Computed values

compound; system; functional; remark; result
interface model of orthorhombic Hf0.5Zr0.5O2(100) on a-SiO2; "O atom (bonded to 2 Hf at 2.08 to 2.23 Å and 2 Zr at 2.14 to 2.27 Å; 2.6 Å from the defect's centre; 5.1 Å into the orthorhombic Hf0.5Zr0.5O2 from the interface) at an O vacancy (charge +2; 5.7 Å into the orthorhombic Hf0.5Zr0.5O2 from the interface) in a stack"; r2SCAN ΔSCF on HSE06 geometries; "atoms' shifts narrowly missed their lab check; one small model of the interface; the alloy is an ordered stand-in; atoms move off their sites; the defect has rebonded away from its first site"; core-level O 1s binding-energy shift (relative to the same atom without the defect) 0.39 eV
amorphous indium gallium oxide with an atomic In:Ga ratio of 3:1; O atom (neighbours Ga at 1.82 Å (which has 4 O), In at 2.06 Å (5 O), In at 2.22 Å (6 O)), defect-free quenched configuration #4, spectral broadening 1 eV, measured ZnO peak used as the energy calibration standard; r2SCAN with half a core hole; "such values missed their lab check; a learned potential made the glass"; "onset of the O K-edge absorption (where the cross-section reaches 0.25 Mb) 531.71 eV; centroid of the O K-edge absorption (over 528 to 548 eV) 538.79 eV; peak energy of the O K-edge absorption (1st of 3 peaks) 533.9 eV; peak energy of the O K-edge absorption (2nd of 3 peaks) 538.5 eV; peak energy of the O K-edge absorption (3rd of 3 peaks) 541.4 eV"